Q: What does DFT-PBE give for a sheet of Fe2SSe (+1.5% uniaxial strain along a shortest lattice vector)?
A: The strain energy is 1.503 meV/atom and the uniaxial membrane stress (negative in compression) is 0.972 N/m.

Task: estimate the PET-OMat-S (machine-learned potential) result for MnFe₂ in P3̄m1 (-2% isotropic strain within the (0001) plane).
Answer: strain energy 11.85 meV/atom and mean in-plane stress (negative in compression) -8.568 GPa

Task: estimate the MACE-MPA-0 (machine-learned potential) result for Ni₃Cu₃Sn₂ in Pm (-2% axial strain in the [100] direction).
Answer: strain energy 1.719 meV/atom and uniaxial stress (tension positive) -1.997 GPa

Task: estimate the rigid-ion Morse (force field) result for Mg₂ZnO₃ in P3̄m1 (+3% biaxial (0001) strain at constant perpendicular cell length).
Answer: strain energy 20.46 meV/atom and mean in-plane stress (negative in compression) 10.84 GPa

Task: estimate the DFT-PBEsol result for CaSnO3 in R-3 (+1% uniaxial strain along [0001]).
Answer: strain energy 0.479 meV/atom and uniaxial stress (tension positive) 1.381 GPa

Task: estimate the PET-OMAD-S (machine-learned potential) result for ZrSiC₂ in P6₃mc (+1.5% isotropic strain within the (0001) plane).
Answer: strain energy 5.377 meV/atom and mean in-plane stress (negative in compression) 4.279 GPa

Task: estimate the MACE-MPA-0 (machine-learned potential) result for Au₃Cu₅Sb₈ in P3̄m1 (-2% isotropic strain within the (0001) plane).
Answer: strain energy 5.883 meV/atom and mean in-plane stress (negative in compression) -2.116 GPa

Q: What does PET-OMat-S (machine-learned potential) give for Li₆CS in P6̄m2 (-1.5% isotropic strain within the (0001) plane)?
A: The strain energy is 2.129 meV/atom and the mean in-plane stress (negative in compression) is -1.907 GPa.

Task: estimate the SevenNet-0+D3(BJ) (machine-learned potential) result for ordered Ga₀.₂₅Al₀.₇₅N in C2/m (-2% isotropic strain within the (001) plane).
Answer: strain energy 10.26 meV/atom and mean in-plane stress (negative in compression) -8.415 GPa

Task: estimate the DFT-PBEsol result for AgCuIn₄ in I422 (-3% biaxial (110) strain at constant perpendicular cell length) (remark: doubtful).
Answer: strain energy 20.19 meV/atom

Q: What does PET-OMat-S (machine-learned potential) give for NiO in R3̄m (uniaxially strained by +3% along [112̄0], zero transverse strain)?
A: The strain energy is 7.711 meV/atom and the uniaxial stress (tension positive) is 8.770 GPa.

Task: estimate the SevenNet-0 (machine-learned potential) result for Ni₅Cu₃In₄ in P3m1 (-2% axial strain in the [0001] direction).
Answer: strain energy 2.204 meV/atom and uniaxial stress (tension positive) -2.626 GPa

Q: What does SCAN give for beta-quartz SiO₂ (+2% biaxial (101̄0) strain at constant perpendicular cell length)?
A: The strain energy is 10.56 meV/atom and the mean in-plane stress (negative in compression) is 6.414 GPa.

Task: estimate the PET-OMat-S (machine-learned potential) result for SrCd₂Sb₂ in P3̄m1 (+2.25% biaxial (101̄0) strain at constant perpendicular cell length).
Answer: strain energy 7.892 meV/atom and mean in-plane stress (negative in compression) 1.702 GPa

Task: estimate the PET-MAD-S 1.6 (machine-learned potential) result for Au₂CuSn₃ in P6₃/mcm (+3% isotropic strain within the (0001) plane).
Answer: strain energy 13.85 meV/atom and mean in-plane stress (negative in compression) 3.303 GPa

Task: estimate the rigid-ion Morse (force field) result for MgZn5O6 in P3m1 (-1.5% uniaxial strain along [1-100]).
Answer: strain energy 0.826 meV/atom and uniaxial stress (tension positive) -1.481 GPa